Simulation summary

Pd3Co4Ru (Cm) was studied in HSEsol, where its calculated bandgap equals 0.0 eV. Al<sub>4</sub>Ru<sub>5</sub>Mn (P4/mmm, no. 123) was studied in r2SCAN meta-GGA, where its net spin moment equals 0.2 μ_B/atom.